formula & space group & theory & result \\
\hline
LiSrAlN2 & P2/m & HSEsol & calculated smallest direct gap 2.64 eV; calculated SOC-corrected band gap 2.11 eV; density 4.04 g/cm^3; energy relative to competing phases 97 meV per atom \\
HfSi2N4 & R-3m & HSE06 & calculated smallest direct gap 3.45 eV; density 6.00 g/cm^3 \\
SrIF & P4/nmm & HSE06 & calculated smallest direct gap 5.53 eV \\
FeGaAlSe4 & I-4 & HSE06 & calculated smallest direct gap 2.77 eV; calculated SOC-corrected band gap 2.63 eV \\
La2MgSiO6 & R-3 & HSEsol & calculated smallest direct gap 5.63 eV; density 6.59 g/cm^3; energy relative to competing phases 14 meV per atom \\
calcite-type AlBO3 & - & r2SCANh & calculated smallest direct gap 7.97 eV; density 3.63 g/cm^3; energy relative to competing phases 2 meV per atom \\
Li8HfO6 & R-3 & HSE06 & calculated smallest direct gap 7.42 eV \\
Cs2SiTe3 & C2/m & HSE06 & calculated smallest direct gap 1.93 eV \\